First-principles data

4H-SiC, doped with 10^18.3 cm⁻³ Al, grown at 1700 °C with anion share 0.5 and 10^−1 bar of hydrogen, annealed at 1200 °C
functional: VASP (PBEsol with hybrid band edges)
remark: hydrogen from H2 or its compound with the anion, whichever gives it the lower chemical potential
log10 of the holes per cm³: 16.09
acceptor level: 0.354 eV
log10 of the compensating charge per cm³: 14.48
log10 of the solubility per cm³: 19.53
supersaturation: -0.868 eV

WS₂ doped to 10^18.15 cm⁻³ with niobium and grown at 575 °C with the anion chemical potential a fraction 0.7 of the way from the anion-poor to the anion-rich limit
functional: HSE06 defect energies with mass action
log10 of the holes per cm³: 17.16
log10 of the solubility per cm³: 20.30
supersaturation: -0.703 eV

SnS doped to 10^15.8 cm⁻³ with gallium, grown at 400 °C in 10^−2.5 bar of hydrogen with the anion chemical potential a fraction 1 of the way from the anion-poor to the anion-rich limit, and subsequently annealed at 275 °C
functional: VASP (PBEsol)
remark: hydrogen from H2 or its compound with the anion, whichever gives it the lower chemical potential
log10 of the holes per cm³: 19.38
acceptor level: 0.00138 eV
log10 of the solubility per cm³: 15.11
supersaturation: 0.0922 eV

MoSe₂ doped to 10^20.6 cm⁻³ with niobium and grown at 1100 °C with the anion chemical potential a fraction 0.75 of the way from the anion-poor to the anion-rich limit
functional: our DFT code (r²SCAN)
log10 of the holes per cm³: 20.60
acceptor level: 0.0840 eV
log10 of the solubility per cm³: 21.01
supersaturation: -0.277 eV

GaSb, doped with 10^19.52 cm⁻³ Zn, grown at 550 °C with anion share 0.5
functional: VASP (PBEsol)
log10 of the holes per cm³: 19.58
acceptor level: 0.0105 eV
log10 of the compensating charge per cm³: 13.79
log10 of the solubility per cm³: 20.59
supersaturation: -0.547 eV

SnSe doped to 10^17.5 cm⁻³ with sodium and grown at 450 °C with the anion chemical potential a fraction 1 of the way from the anion-poor to the anion-rich limit
functional: VASP (PBEsol)
log10 of the holes per cm³: 19.97
log10 of the compensating charge per cm³: 12.66
supersaturation: -0.600 eV

CdTe doped to 10^20.7 cm⁻³ with silver and grown at 300 °C with the anion chemical potential a fraction 1 of the way from the anion-poor to the anion-rich limit
functional: our DFT code (r²SCAN)
log10 of the holes per cm³: 19.87
log10 of the solubility per cm³: 19.29
supersaturation: 0.180 eV

ZnTe doped to 10^18.3 cm⁻³ with lithium and grown at 1000 °C with the anion chemical potential a fraction 1 of the way from the anion-poor to the anion-rich limit
functional: our DFT code (r²SCAN)
log10 of the holes per cm³: 19.48
log10 of the compensating charge per cm³: 15
log10 of the solubility per cm³: 20.75
supersaturation: -0.854 eV

4H-SiC with aluminum doping of 10^19.3 cm⁻³ for a growth temperature of 2000 °C and an anion share of 1
functional: VASP (PBEsol with hybrid band edges)
log10 of the holes per cm³: 16.91
log10 of the compensating charge per cm³: 15.92
supersaturation: -0.617 eV

GaAs doped to 10^18.95 cm⁻³ with beryllium and grown at 875 °C with the anion chemical potential a fraction 0.5 of the way from the anion-poor to the anion-rich limit
functional: VASP (PBEsol)
log10 of the holes per cm³: 18.95
log10 of the compensating charge per cm³: 14.27
supersaturation: -0.900 eV

BP doped to 10^19.05 cm⁻³ with beryllium and grown at 1100 °C with the anion chemical potential a fraction 1 of the way from the anion-poor to the anion-rich limit
functional: VASP (PBEsol with hybrid band edges)
log10 of the holes per cm³: 18.82
log10 of the compensating charge per cm³: 17.06
supersaturation: 0.404 eV

CuI-based alloy (CuBr fraction: 20%, dopant: S, doping level: 10^16.5/cm³, growth temp.: 350 °C, anion share: 0.66)
functional: VASP (PBEsol with hybrid band edges)
log10 of the holes per cm³: 18.70
log10 of the compensating charge per cm³: 18.53
log10 of the solubility per cm³: 18.60
supersaturation: -0.158 eV

500 °C-annealed GaP with an InP content of 50% and magnesium doping of 10^19.24 cm⁻³ (growth conditions: 1000 °C, anion share 0.8, 10^−2 bar hydrogen)
functional: our DFT code (r²SCAN)
log10 of the holes per cm³: 19.24
acceptor level: 0.0362 eV
supersaturation: -0.0655 eV

GaAs doped to 10^18.1 cm⁻³ with magnesium, grown at 1000 °C in 10^−2 bar of hydrogen with the anion chemical potential a fraction 0 of the way from the anion-poor to the anion-rich limit, and subsequently annealed at 500 °C
functional: VASP (PBEsol)
log10 of the holes per cm³: 18.31
log10 of the compensating charge per cm³: 14.02
supersaturation: -0.574 eV

Ge grown at 800 °C and doped with Ga to 10^20.5 cm⁻³
functional: HSE (25% exact exchange in Si, 33% in Ge) defect energies with mass action
log10 of the holes per cm³: 20.50

InP doped to 10^16.8 cm⁻³ with zinc and grown at 620 °C with the anion chemical potential a fraction 0.8 of the way from the anion-poor to the anion-rich limit
functional: HSE (33% exact exchange) defect energies in mass action
log10 of the holes per cm³: 16.79
log10 of the compensating charge per cm³: 13

GaAs-based alloy (GaP fraction: 40%, dopant: Be, doping level: 10^18.25/cm³, growth temp.: 900 °C, anion share: 0.4)
functional: our DFT code (r²SCAN)
log10 of the holes per cm³: 18.18
supersaturation: -0.987 eV

Si grown at 900 °C and doped with Ga to 10^20.45 cm⁻³
functional: our DFT code (r²SCAN)
log10 of the holes per cm³: 20.45
acceptor level: 0.0398 eV

MoS₂ doped to 10^20.6 cm⁻³ with niobium and grown at 900 °C with the anion chemical potential a fraction 0.8 of the way from the anion-poor to the anion-rich limit
functional: our DFT code (r²SCAN)
log10 of the holes per cm³: 20.60
acceptor level: 0.0980 eV
log10 of the solubility per cm³: 20.75
supersaturation: -0.105 eV

GaSe doped to 10^18.6 cm⁻³ with cadmium, grown at 900 °C in 10^−2 bar of hydrogen with the anion chemical potential a fraction 1 of the way from the anion-poor to the anion-rich limit, and subsequently annealed at 575 °C
functional: VASP (PBEsol with hybrid band edges)
log10 of the holes per cm³: 16.83
acceptor level: 0.177 eV
log10 of the solubility per cm³: 17.95
supersaturation: 0.259 eV

CuI, doped with 10^16.5 cm⁻³ S, grown at 350 °C with anion share 0.81
functional: VASP (PBEsol with hybrid band edges)
log10 of the holes per cm³: 19.22
log10 of the compensating charge per cm³: 18.07
log10 of the solubility per cm³: 18.57
supersaturation: -0.131 eV

CuAlO2, doped with 10^20.3 cm⁻³ Mg and 10^16 cm⁻³ Ag, grown at 1100 °C with anion share 0.2 and copper share 0.9
functional: VASP (PBEsol with hybrid band edges)
log10 of the holes per cm³: 17.60
log10 of the compensating charge per cm³: 16.29
supersaturation: 0.0332 eV

diamond (C), doped with 10^18.5 cm⁻³ B, grown at 1000 °C with 10^−1 bar of hydrogen, annealed at 600 °C
functional: VASP (PBEsol)
remark: hydrogen from H2 or its compound with the anion, whichever gives it the lower chemical potential
log10 of the holes per cm³: 17.19
acceptor level: 0.253 eV
log10 of the solubility per cm³: 19.13
supersaturation: -0.283 eV

MoSe₂ doped to 10^15.8 cm⁻³ with antimony and grown at 1100 °C with the anion chemical potential a fraction 0.4 of the way from the anion-poor to the anion-rich limit
functional: VASP (PBEsol)
log10 of the holes per cm³: 15.79
supersaturation: -0.856 eV